harmonic transition-state theory on RPBE//rev-vdW-DF2 gives the dissociation of adsorbed Cp into adsorbed cyclo[CCHCHCHCH] and an adsorbed H atom on Ru(10$\bar{1}$5) a log₁₀ of the forward rate constant k$_f$ (s⁻¹) at 200 °C of 7.0, a log₁₀ of the forward rate constant k$_f$ (s⁻¹) at 300 °C of 8.1, a log₁₀ of the forward rate constant k$_f$ (s⁻¹) at 400 °C of 8.8 and a log₁₀(k_−1/s⁻¹), reverse step, per site with θ = 1 for each reacting adsorbate, T = 300 °C of 6.7.
harmonic transition-state theory on rev-vdW-DF2 predicts that the reaction CCHCHCHCHC* → CHCHCHC* + CHC* on Mo(110) (remark: this method missed its lab check on barriers) has a log₁₀ of the forward rate constant k$_f$ (s⁻¹) at 200 °C of 8.2, a log₁₀ of the forward rate constant k$_f$ (s⁻¹) at 300 °C of 9.1, a log₁₀ of the forward rate constant k$_f$ (s⁻¹) at 400 °C of 9.7 and a log₁₀(k_−1/s⁻¹), reverse step, per site with θ = 1 for each reacting adsorbate, T = 300 °C of 0.4.